Compound	Symmetry	System	Functional	Remark	E_rel (q = +2, from the q = +1 geometry) [eV]	E_rel (q = +1, from the q = +2 geometry) [eV]
monoclinic hafnium(IV) oxide	#14	Cu interstitial defect, net spin moment: 1 μB for charge +2, 0 μB for charge +1	DD-r2SCAN	such values missed their lab check	1.99	1.49